1. B₂Mn₅Mo₂W (#127): DFT (r2SCAN) abs(m_spin) on W (SOC) 0.59 μB, net spin moment with SOC 0.70 μB per formula unit
2. ZnCm₂(SO₄)₂(TeO₃)₂ (#2): DFT (r2SCAN) total moment μ_tot 0.00 μB per formula unit
3. Co₂MnZn (#44): DFT (r2SCAN) net spin moment 1.74 μ_B/atom
4. B₁₂H₁₂Np (#1): hybrid DFT (HSE06) calculated minimum direct band gap 1.69 eV
5. As₄BaIn₂Sr₂ (#12): r²SCAN + SOC valence-band spin splitting 0.00 meV, valence-band spin-splitting coefficient α 0.00 eV Å, conduction-electron spin splitting 0.00 meV, spin-splitting parameter α of the conduction band 0.00 eV Å
6. SrMgRh2Ge2 (P4mm): DFT (r2SCAN) partial DOS of Sr 4d states at EF per eV and Sr atom 0.51, partial DOS of Rh 4d states at EF per eV and Rh atom 0.28, partial DOS of Ge 4s states at EF per eV and Ge atom 0.064, partial DOS of Ge 4p states at EF per eV and Ge atom 0.32
7. Ga₄Pt₃TiY₂ (#115): DFT (r2SCAN) number of 4d electrons per yttrium atom in filled states 1.9, centroid of the occupied Y 4d PDOS (EF = 0) -2.53 eV, number of 3d electrons per titanium atom in filled states 2.8, centroid of the occupied Ti 3d PDOS (EF = 0) -1.52 eV, number of 5d electrons per platinum atom in filled states 8.9, centroid of the occupied Pt 5d PDOS (EF = 0) -3.79 eV
8. AuBr₈Mn₂ (#12): r²SCAN+U+rVV10 DOS(EF) 0.23 per eV per atom
9. CaIrNb (#129): DFT (r2SCAN) N(EF) with SOC 0.76 per eV per atom, atomisation energy per atom including spin-orbit effects 5.40 eV atom⁻¹
10. Na3TbHo2S6 (C2/m): DFT (r2SCAN) (remark: 4f levels left out) energy above hull (E_hull) 0.0 meV atom⁻¹, density 4.61 g/cc
11. TlMoOI4 (C2): r²SCAN+U+rVV10 V/N 32.2 Å³ per atom
12. GePtZr (#62): DFT (r2SCAN) N(EF) with SOC 0.07 per eV per atom
13. Co₄ZnZr (#216): DFT (r2SCAN) closest Co–Co contact distance 2.39 Å, Co–Zn nearest-neighbor distance 2.81 Å, Zr–Co nearest-neighbor distance 2.81 Å
14. NaLa2SbO6 (R-3): r²SCAN shifted to the HSE06 gap index of refraction at 589 nm for light polarized perpendicular to the c-axis 1.99, refractive index for 589 nm light polarised parallel to the c-axis 1.94
15. BiS₂ (#12): r²SCAN+rVV10 ratio of bulk modulus to shear modulus 1.83, compressional wave velocity 3.22 km/s, transverse wave speed cT 1.81 km/s, average acoustic velocity 2.02 km/s, Debye temperature θD 208 K, amorphous limit of the lattice thermal conductivity 0.46 W/(m·K)
16. Mg₂PdRh₂Zn₅ (#127): DFT (r2SCAN) λ at the reflectance dip 400 nm, R at the reflectance dip 39 %
17. C₁₂H₁₂N₂O₅SZn (#2): hybrid DFT (HSE06) calculated band gap 3.36 eV
18. TlErSnCl6 (P312): hybrid DFT (HSE06) (remark: 4f levels left out) calculated band gap 4.52 eV
19. AlCuHf₂ (#38): DFT (r2SCAN) plasma frequency 4.13 eV, rms band velocity at the Fermi level 3.69 ×10⁵ m/s, product of resistivity and mean free path 11.6 ×10⁻¹⁶ Ω m², plasma frequency along the direction where it is lowest 3.15 eV, largest principal plasma frequency 5.24 eV, electrical resistivity times electron mean free path (ρ·λ) for transport along the best axis 7.96 ×10⁻¹⁶ Ω m²
20. GeNi₂Zn (#123): DFT (r2SCAN) V/N 11.8 Å³ per atom
21. Bi₃Cl₂NaO₄ (#38): DFT (r2SCAN) mean Na Bader volume 9.1 Å³, mean Bi Bader volume 20.0 Å³, mean O Bader volume 13.8 Å³, mean Cl Bader volume 30.6 Å³
22. Cs2Sr(CO3)2 (R-3m): DFT (r2SCAN) C–O nearest-neighbor distance 1.29 Å, Sr–O nearest-neighbor distance 2.49 Å, Cs–O nearest-neighbor distance 3.07 Å
23. Nb₂O₉Sr₄ (#1): DFT (r2SCAN) V/N 14.4 Å³ per atom
24. Ag₂KNbSe₄ (#40): r²SCAN+rVV10 principal EFG component Vzz at the K site -0.89 ×10²¹ V/m², K quadrupolar asymmetry parameter ηQ 0.47, magnitude of the K quadrupole coupling constant 1.30 MHz, max. NQR freq. (K) 0.672 MHz, principal EFG component Vzz at the Nb site -1.71 ×10²¹ V/m², Nb quadrupolar asymmetry parameter ηQ 0.05